Simulation summary

At the SevenNet-0 (machine-learned potential) level, cubic ScRhCuAl (F4̄3m) shows a longitudinal wave velocity of the polycrystalline aggregate of 4.948 km/s, an aggregate shear-wave velocity VS of 1.522 km/s and a Debye characteristic temperature from elastic data of 208.7 K.

According to GGA-PBEsol, Sc4Rh8TlInAl2 (I4/mmm) has a longitudinal wave velocity of the polycrystalline aggregate of 5.513 km/s, an aggregate shear-wave velocity VS of 2.954 km/s and a Debye characteristic temperature from elastic data of 394.8 K.

At the GGA-PBEsol level, orthorhombic Al₂PAs (Pca2₁) shows a longitudinal wave velocity of the polycrystalline aggregate of 6.436 km/s, an aggregate shear-wave velocity VS of 3.687 km/s and a Debye characteristic temperature from elastic data of 451.4 K.

According to r²SCAN, orthorhombic Al₂In₂PAsSb₂ (Amm2) has a longitudinal wave velocity of the polycrystalline aggregate of 4.650 km/s, an aggregate shear-wave velocity VS of 2.601 km/s and a Debye characteristic temperature from elastic data of 283.9 K.